[GGA-PBE] fergusonite YNbO4 (space group C2/c), (010) surface, 16.4 Å film: electron affinity (EA) = 3.57 eV
[GGA-PBE] Al3InP2Sb2 (space group Cm), (010) surface, 6.3 Å film: electron affinity (EA) = 4.82 eV
[r2SCAN meta-GGA] Li2CaSiO4 (space group I-42m), (100) surface, 7.5 Å film: electron affinity (EA) = 2.98 eV
[LAK] PbCd₄S₅ (space group C2/m), (010) face, 7.8 Å thick film: electron affinity (EA) = 3.99 eV
[DFT-LDA] GaSe, 2D sheet: electron affinity (EA) = 3.77 eV
[HSE06 hybrid DFT] zinc-blende HfC, (110) face, 10.7 Å thick film: electron affinity (EA) = 2.77 eV
[revTPSS] GeP, 2D sheet: electron affinity (EA) = 3.91 eV
[GGA-PBEsol] ZrO₂ (space group Pnma), (010) face, 4.0 Å thick film: electron affinity (EA) = 2.65 eV; vs expt.: ZrO2 (phase not stated): electron affinity = 2.5 eV